Simulation summary

formula & system & functional & remark & result \\
\hline
aqueous Si(GeH₃)₂F-GeH₃ + HF₂⁻ reaction (Si–Ge cleavage, SiGe cluster model) & 3 additional explicit water molecules, 1 M etchant, associative mechanism & ωB97M-V/C-PCM//B3LYP-D4 & this method missed its lab check; no saddle was found, so a constrained structure stands in for it & ΔG of TS1 for Si-F bond formation at 25 °C with respect to the separate reactants 56.3 kJ mol⁻¹; G(TS2) − G(separated reactants) for the Si–Ge bond-breaking step at 25 °C 53.8 kJ mol⁻¹; G(TS3) − G(separated reactants) at 25 °C for forming the Si–F bond with 2 H transfers 57.1 kJ mol⁻¹ \\
the aqueous cleavage of the Ge-H bond of Ge(SiH3)2(OH)-H (a cluster model of SiGe) by F⁻ & 3 further explicit waters, etchant at 1 mol/L, associative path & PBE0-D3(BJ)/SMD//B3LYP-D4 & this method missed its lab check; no saddle was found, so a constrained structure stands in for it & ΔG of TS1 for Ge-F bond formation at 25 °C with respect to the separate reactants 65.0 kJ mol⁻¹ \\
Ge–H bond cleavage in the germanium cluster model GeH(GeH₃)₂-H by OH⁻ in aqueous solution & no further explicit waters, etchant at 1 mol/L, direct path with no adduct & PBE0-D3(BJ)/SMD//B3LYP-D4 & this method missed its lab check; no saddle was found, so a constrained structure stands in for it; with so few waters the separated reactants lie too high, so the etchant seems too reactive & Gibbs free energy of the first transition state (Ge-O bond formation and Ge-H bond cleavage) relative to the separated reactants at 25 °C 82.9 kJ mol⁻¹ \\
the aqueous cleavage of the Si-Si bond of Si(OH)3-SiH3 (a cluster model of silicon) by water & 2 further explicit waters, in pure water, associative path & LC-ωPBE-D3(BJ)/SMD//B3LYP-D4 & this method missed its lab check; in ωB97M-V/SMD it lies below a neighboring minimum, so is no barrier from that side & free energy of TS1 with respect to the isolated reactants at 25 °C (Si–O formation with 2 H transfers) 95.0 kJ mol⁻¹; relative Gibbs energy of TS2 (hydrogen transfer, 25 °C, separated reactants as zero) 91.6 kJ mol⁻¹; ΔG(TS4) vs. separated reactants (H transfer, 25 °C) 97.4 kJ mol⁻¹ \\
Ge–O bond breaking by HCl(aq) in the oxide of SiGe modeled as a GeF₃-OSiH₃ cluster & associative reaction path, 1 M etchant as a preformed complex, 3 added explicit waters & r²SCAN-D4/SMD//B3LYP-D4 & this method missed its lab check; no saddle was found, so a constrained structure stands in for it; in ωB97M-V/SMD it lies below a neighboring minimum, so is no barrier from that side & ΔG of TS1 for Ge-Cl bond formation at 25 °C with respect to the separate reactants 25.3 kJ mol⁻¹ \\
reaction of HF with Si(OSiH₃)F₂–OSiH₃ (model compound for SiO₂) that cleaves the Si–O linkage in aqueous solution & 1 further explicit water, etchant at 1 mol/L, associative path & PBE0-D3(BJ)/SMD//B3LYP-D4 & this method missed its lab check; in ωB97M-V/SMD it lies below a neighboring minimum, so is no barrier from that side & Gibbs free energy of the first transition state (Si-F bond formation and H transfer) relative to the separated reactants at 25 °C 51.4 kJ mol⁻¹ \\
wet-etch step in which aqueous OH⁻ breaks the Ge-H bond of SiGe (modeled as the cluster Ge(SiH₃)₂F-H) & 3 additional explicit water molecules, 1 M etchant, associative mechanism & ωB97M-V/C-PCM//B3LYP-D4 & this method missed its lab check; in ωB97M-V/SMD it lies below a neighboring minimum, so is no barrier from that side & free energy of TS1 with respect to the isolated reactants at 25 °C (Ge–O formation with 2 H transfers) 27.4 kJ mol⁻¹ \\
the aqueous cleavage of the Si-H bond of Si(SiH3)2(OH)-H (a cluster model of silicon) by HF & 3 further explicit waters, etchant at 1 mol/L, associative path & ωB97M-V/SMD//B3LYP-D4 & this method missed its lab check; in ωB97M-V/SMD it lies below a neighboring minimum, so is no barrier from that side & free energy of TS1 with respect to the isolated reactants at 25 °C (Si–F formation with 2 H transfers) 57.4 kJ mol⁻¹ \\